GGA-PBE gives the Vac_Mn⁰ defect in perovskite MnRbF3 (30-atom cell) a mean radial displacement of the defect's first coordination shell (positive outward) of 0.312 angstrom and a displacement d_max of the most displaced host atom of 0.349 angstrom.

HSE06@PBE gives the (110) surface of KF (space group Fm-3m) (9.4 Å film) an electron affinity (EA) of 0.8 eV.

EAM (force field) predicts that CuNiTi (110) (space group I4mm, No. 107) (6.6 Å film) has a surface energy per unit area of 1.6 J/m².

Experimentally, HfC (phase not stated) has a mean surface energy of 2.13 J/m² (1723 K, multiphase equilibrium). GGA-PBE gives rock-salt HfC (110) (4.9 Å film) a surface energy per unit area of 3.7 J/m².